Computed values

At the rev-vdW-DF2//r²SCAN+rVV10 level, the reaction O-H* + Ru(tmm)(CO)3 → O-Ru(CO)3(tmm·H)* (Ru(tmm)(CO)3 = tricarbonyl(trimethylenemethane)ruthenium) at a full inhibitor layer of (dimethylamino)trimethylsilane (bound by SiMe3(NMe2) + H* → SiC3H9* + C2H7N; 2.5 per nm²) on SiO2(101) (α-cristobalite, 4.9 single SiOH/nm²) (simulation cell cross-section 1.63 nm²) (remark: not checked against measurements) shows an E(adsorbed products) − E(separated reactants) of 1.20 eV.